| Compound | System | Method | Remark | a_iso(¹¹⁵In) [MHz] | Smallest-magnitude eigenvalue of the In-115 hyperfine matrix [MHz] | Intermediate-magnitude principal value of the ¹¹⁵In hyperfine tensor [MHz] | ¹¹⁵In hyperfine coupling tensor principal component (largest in magnitude) [MHz] |
|---|---|---|---|---|---|---|---|
| amorphous 4:2:3 indium-gallium-zinc oxide | In atom (neighbours O at 2.11, 2.13, 2.14 and 2.22 Å; nearest metal Ga at 3.14 Å; 1.69 Å from the defect) with the most spin in its sphere at an O vacancy with one H 3.5 Å away (charge 0; as H on metal; the missing O was bonded to 1 In, 1 Ga and 2 Zn; the metals nearest to the vacant site are In at 1.7 Å, In at 2.2 Å, In at 2.3 Å, Zn at 2.9 Å and Ga at 3.4 Å) | LAK on r2SCAN geometries | not checked against measurements; a learned potential made the glass; the isotropic part lacks core polarization; this form is never the stable one in HSE06 | 2249 | 2160 | 2163 | 2425 |